Simulation summary

Task: estimate the DFT (r2SCAN) result for CuMnTeS in R3m.
Answer: Cu 3d projected DOS at the Fermi level (states/eV per Cu atom) 0.45, Mn 3d projected DOS at the Fermi level (states/eV per Mn atom) 0.16, Te 5s projected DOS at the Fermi level (states/eV per Te atom) 0.010, Te 5p projected DOS at the Fermi level (states/eV per Te atom) 1.05 and S 3p projected DOS at the Fermi level (states/eV per S atom) 0.21

Q: What does DFT (r2SCAN) give for Sr$_2$MgRh$_2$ in P4/mbm?
A: The Sr 4d projected DOS at the Fermi level (states/eV per Sr atom) is 0.18 and the Rh 4d projected DOS at the Fermi level (states/eV per Rh atom) is 0.31.

Q: What does DFT (r2SCAN) give for CaMg$_{14}$Al in Amm2?
A: The Ca 3d projected DOS at the Fermi level (states/eV per Ca atom) is 0.94 and the Al 3p projected DOS at the Fermi level (states/eV per Al atom) is 0.53.

Task: estimate the DFT (r2SCAN) result for CeMoN3 in Pnma.
Answer: Ce 5d projected DOS at the Fermi level (states/eV per Ce atom) 0.072, Ce 4f projected DOS at the Fermi level (states/eV per Ce atom) 1.28, Mo 4d projected DOS at the Fermi level (states/eV per Mo atom) 0.78 and N 2p projected DOS at the Fermi level (states/eV per N atom) 0.12

Task: estimate the DFT (r2SCAN) result for Y$_{11}$Pt$_4$Al$_9$ in Cmmm.
Answer: Y 4d projected DOS at the Fermi level (states/eV per Y atom) 0.56, Pt 5d projected DOS at the Fermi level (states/eV per Pt atom) 0.12 and Al 3p projected DOS at the Fermi level (states/eV per Al atom) 0.28

Task: estimate the DFT (r2SCAN) result for Ta$_6$VW$_5$ in Immm.
Answer: Ta 5d projected DOS at the Fermi level (states/eV per Ta atom) 0.44, V 3d projected DOS at the Fermi level (states/eV per V atom) 0.79 and W 5d projected DOS at the Fermi level (states/eV per W atom) 0.62

Q: What does DFT (r2SCAN) give for L12 La$_3$In in Pm$\bar{3}$m?
A: The La 5d projected DOS at the Fermi level (states/eV per La atom) is 1.17, the La 4f projected DOS at the Fermi level (states/eV per La atom) is 0.12, the In 5s projected DOS at the Fermi level (states/eV per In atom) is 0.007 and the In 5p projected DOS at the Fermi level (states/eV per In atom) is 0.62.

Task: estimate the DFT (r2SCAN) result for Ba$_2$LuReO$_6$ in Fm$\bar{3}$m.
Answer: Ba 5d projected DOS at the Fermi level (states/eV per Ba atom) 0.078, Lu 5d projected DOS at the Fermi level (states/eV per Lu atom) 0.086, Lu 4f projected DOS at the Fermi level (states/eV per Lu atom) 0.015, Re 5d projected DOS at the Fermi level (states/eV per Re atom) 2.43 and O 2p projected DOS at the Fermi level (states/eV per O atom) 0.24